| Formula | Case | Functional | Remark | Result |
|---|---|---|---|---|
| amorphous In-Ga-Zn-O (In:Ga:Zn = 4:1:1) | In atom (with a share of the trapped electrons; neighbours O at 2.14, 2.26, 2.31 and 2.35 Å; nearest metal In at 3.37 Å; 4.13 Å from the defect) at interstitial H (charge -1; as a hydroxyl; nearest metals Zn at 2.3 Å, In at 2.6 Å, In at 2.6 Å, Zn at 2.9 Å and In at 3.0 Å) | LAK on r²SCAN geometries | such values missed their lab check, which had only other elements; a learned potential made the glass; it may ionize in a larger cell; metals trap two of the electrons, and in HSE06 such forms are almost never as stable as charge +1 | QCC C_Q for In-115 -171 MHz; EFG asymmetry parameter η 0.43 |
| amorphous InGaO_x (In/Ga = 3/1) | In atom (neighbours O at 2.09, 2.14, 2.20, 2.28 and 2.51 Å; H at 1.86 Å; nearest metal In at 3.06 Å; 1.86 Å from the defect) at an O vacancy holding one H (charge +1; as H on metal; the missing O was bonded to 3 In and 1 Ga; nearest metals In at 2.0 Å, In at 2.4 Å, Ga at 2.5 Å, In at 2.6 Å and In at 2.8 Å) | LAK on r²SCAN geometries | such values missed their lab check, which had only other elements; a learned potential made the glass; includes a lasting rearrangement of the glass | QCC C_Q for In-115 231 MHz; EFG asymmetry parameter η 0.53 |
| amorphous In-Ga-Zn oxide (In:Ga:Zn = 2:3:1) | In atom (with a share of the trapped electrons; neighbours O at 2.17, 2.21, 2.23 and 2.28 Å; nearest metal In at 2.85 Å; 1.71 Å from the defect) at an O vacancy (charge 0; the missing O was bonded to 3 In and 1 Ga; nearest metals In at 1.7 Å, In at 2.3 Å, Ga at 2.5 Å, Ga at 2.8 Å and In at 2.8 Å) | HSE06 on r²SCAN geometries | such values missed their lab check, which had only other elements; a learned potential made the glass | QCC C_Q for In-115 293 MHz; EFG asymmetry parameter η 0.37 |
| amorphous InGaO_x (In/Ga = 2/1) | In atom (bonded to 6 O; 3.77 Å from the defect) at an O vacancy (charge +2; the missing O was bonded to 2 In and 1 Ga; nearest metals Ga at 1.9 Å, In at 2.5 Å, In at 2.8 Å, In at 3.2 Å and In at 3.6 Å) | HSE06 on r²SCAN geometries | such values missed their lab check, which had only other elements; a learned potential made the glass; includes a lasting rearrangement of the glass | QCC C_Q for In-115 -343 MHz |
| amorphous InZnO_x (In/Zn = 1/2) | In atom (bonded to 5 O; 3.70 Å from the defect) at an O vacancy (charge 0; the missing O was bonded to 3 Zn; nearest metals Zn at 1.5 Å, Zn at 1.7 Å, Zn at 1.7 Å, Zn at 2.9 Å and Zn at 3.2 Å) | HSE06 on r²SCAN geometries | such values missed their lab check, which had only other elements; a learned potential made the glass; the sign means little, as η is near 1 | QCC C_Q for In-115 -299 MHz |
| amorphous In-Zn oxide (In:Zn = 1:1) | In atom (bonded to 5 O; to 6 O without the defect; 2.39 Å from the defect) at an O vacancy (charge 0; the missing O was bonded to 4 In; nearest metals In at 1.4 Å, In at 2.0 Å, In at 2.4 Å, In at 2.5 Å and Zn at 3.3 Å) | LAK on r²SCAN geometries | such values missed their lab check, which had only other elements; a learned potential made the glass | QCC C_Q for In-115 -234 MHz |
| amorphous In-Ga-Zn-O (In:Ga:Zn = 3:2:1) | In atom (bonded to 5 O; 3.66 Å from the defect) at an O vacancy with one H 3.5 Å away (charge -1; as H on metal; the missing O was bonded to 1 Ga and 3 Zn; the metals nearest to the vacant site are Zn at 1.5 Å, Ga at 1.7 Å, Zn at 2.0 Å, In at 3.3 Å and Ga at 3.5 Å) | r²SCAN | such values missed their lab check, which had only other elements; a learned potential made the glass; metals trap two of the electrons, and in HSE06 such forms are almost never as stable as charge +1 | QCC C_Q for In-115 56 MHz; EFG asymmetry parameter η 0.66 |
| amorphous In-Ga-Zn-O (In:Ga:Zn = 2:1:3) | In atom (bonded to 5 O; 2.60 Å from the defect) at two interstitial H from a split H2 (charge 0; as one H on metal and a hydroxyl; the metals nearest to either H are Zn at 1.7 Å, Zn at 1.8 Å, Zn at 2.2 Å, In at 2.6 Å and In at 2.8 Å) | LAK on r²SCAN geometries | such values missed their lab check, which had only other elements; a learned potential made the glass | QCC C_Q for In-115 -208 MHz |